Simulation summary

Crystal; Symmetry; Method; Result
BiO₂(111) (C2/c) on top of Si(111) (Fd-3m); -; r2SCAN+rVV10; "work of separation per unit area 4.75 J/m^2; interfacial dipole energy 1.24 eV"
LaIr₂PdAl₄; No. 166; r2SCAN meta-GGA; "zz component of the La electric-field-gradient tensor in its principal axis system -0.56 ×10²¹ V/m²; magnitude of e²qQ/h at the La site 2.80 MHz; highest nuclear quadrupole resonance frequency of lanthanum 0.600 MHz; zz component of the Ir electric-field-gradient tensor in its principal axis system 3.00 ×10²¹ V/m²; asymmetry parameter η of the Ir EFG tensor 0.00"